Computed values

* AlSe (P63/mmc): derived from AMSET without the carriers' screening of phonons (r²SCAN's bands fitted to HSE06's, with spin-orbit coupling), and from the phonons' Boltzmann equation (r²SCAN+rVV10) dimensionless figure of merit at 300 K, optimised over hole concentration, using the computed phonon thermal conductivity 0.0072
* MgZnS₂ (Pna2₁, orthorhombic), temperature: 300, bands: hse06, carriers: holes, doping: 19: derived from AMSET without the carriers' screening of phonons (r²SCAN's bands fitted to HSE06's, with spin-orbit coupling), and from the phonons' Boltzmann equation (r²SCAN+rVV10) dimensionless figure of merit at 300 K, optimised over hole concentration, using the computed phonon thermal conductivity 0.0121
* MgIn₂GeN₄ (Pmn2₁, orthorhombic), temperature: 300, bands: hse06, carriers: holes, doping: 19: derived from AMSET without the carriers' screening of phonons (r²SCAN's bands fitted to HSE06's, with spin-orbit coupling), and from the phonons' Boltzmann equation (r²SCAN+rVV10) dimensionless figure of merit at 300 K, optimised over hole concentration, using the computed phonon thermal conductivity 0.0060
* Cu₂CdSiTe₂Se₂ (Fmm2, orthorhombic): derived from AMSET without the carriers' screening of phonons (r²SCAN's bands fitted to HSE06's, with spin-orbit coupling), and from the phonons' Boltzmann equation (r²SCAN) dimensionless figure of merit at 300 K, optimised over hole concentration, using the computed phonon thermal conductivity 0.065